Simulation summary

1. non-crystalline SiO₂ with 4.1 surface OH groups per square nanometer, tricarbonyl(trimethylenemethane)ruthenium adsorbed on a full inhibitor layer of (3-aminopropyl)triethoxysilane (bound by APTES + H* → SiC7H18NO2* + C2H6O; 1.4 per nm²), less one molecule per cell,, 1.45 nm² periodic slab, gas held at 10 Pa: transition-state theory on HSE06-D3(BJ)//r²SCAN+rVV10 (remark: not checked against measurements; one patch of a glass that a learned potential made; the slab has a lower form; with estimated vibrations) lg θeq for molecular adsorption at 250 °C, with no reactions considered -6.0